Simulation summary

- NaLi2YSb2 in P-3m1: DFT (r2SCAN) principal EFG component Vzz at the Na site -0.21 ×10²¹ V/m², Na-site field-gradient asymmetry parameter 0.00, modulus of the sodium nuclear quadrupole coupling e²Qq/h 0.530 MHz, highest pure quadrupole resonance frequency of sodium 0.265 MHz, principal EFG component Vzz at the Li site 0.052 ×10²¹ V/m², Li-site field-gradient asymmetry parameter 0.00
- C33H34BLiN2O6 in P1, triclinic: r²SCAN+rVV10 shifted to the HSE06 gap direct-transition absorption onset at α = 1 × 10⁴ cm⁻¹ 4.58 eV, calculated absorption edge offset above Eg 0.00 eV, direct-transition absorption onset at α = 10 × 10⁴ cm⁻¹ 5.09 eV, absorption coefficient at 589 nm from direct transitions 0.00 per μm, limiting efficiency of a 0.5-micrometre-thick solar cell based on the direct absorption spectrum 0.0 %
- Na2Sr3ZrO6 in C2/m: DFT (r2SCAN) principal EFG component Vzz at the Na site 1.03 ×10²¹ V/m², Na-site field-gradient asymmetry parameter 0.07, modulus of the sodium nuclear quadrupole coupling e²Qq/h 2.59 MHz, highest pure quadrupole resonance frequency of sodium 1.30 MHz, principal EFG component Vzz at the Zr site -1.03 ×10²¹ V/m², Zr-site field-gradient asymmetry parameter 0.56
- CdTl2RbBr5 in I4/mcm, tetragonal: r²SCAN+rVV10 centroid of the occupied Cd 4d PDOS (E_VBM = 0) -7.91 eV, Br 4p PDOS per atom integrated over occupied states 5.5, centroid of the occupied Br 4p PDOS (E_VBM = 0) -1.77 eV
- AlCoFe6 in P4/mmm, tetragonal: DFT (r2SCAN) magnetic polarization J 2.15 T, degree of spin polarisation at the Fermi energy -22 %
- C12H10F13IN2S in P-1, triclinic: r²SCAN+rVV10 principal EFG component Vzz at the S site -25.9 ×10²¹ V/m², S-site field-gradient asymmetry parameter 0.74, modulus of the sulfur nuclear quadrupole coupling e²Qq/h 43.5 MHz, highest pure quadrupole resonance frequency of sulfur 23.6 MHz, principal EFG component Vzz at the I site 5.96 ×10²¹ V/m², I-site field-gradient asymmetry parameter 0.58
- CdAg2SiO4 in I-4, tetragonal: DFT (r2SCAN) modulus of the oxygen nuclear quadrupole coupling e²Qq/h 2.21 MHz, highest pure quadrupole resonance frequency of oxygen 0.608 MHz
- Rh3MnGe2 in P63/mmc, hexagonal: DFT (r2SCAN) imaginary part of the interband dielectric function at 3 eV 14, imaginary part of the interband dielectric function at 5 eV 8.3
- C15H10N4 in P-1, triclinic: r²SCAN+rVV10 heat of formation 0.20 eV per atom
- C15H23NO5 in P1, triclinic: r²SCAN+rVV10 G-modulus 7.3 GPa, Young's modulus E 18.7 GPa, Poisson coefficient 0.27, density ρ 1.37 g cm⁻³, B 12.6 GPa, elastic anisotropy (universal index) 1.1
- Sc2YO4 in Cmcm, orthorhombic: DFT (r2SCAN) (remark: metallic, and in good metals electrons carry most of the heat) κe (Wiedemann–Franz, 300 K) 13 W/m·K, Pugh's ratio B/G 1.81, vl 8.10 km/s, S-wave velocity VS 4.57 km/s, Debye sound velocity vD 5.08 km/s, TD 664 K, κ_min 1.8 W/m·K
- CuAuGa2Se4 in I-42m: DFT (r2SCAN) average Bader volume of Cu 15.2 Å3, average Bader volume of Au 26.4 Å3, average Bader volume of Ga 15.2 Å3, average Bader volume of Se 28.3 Å3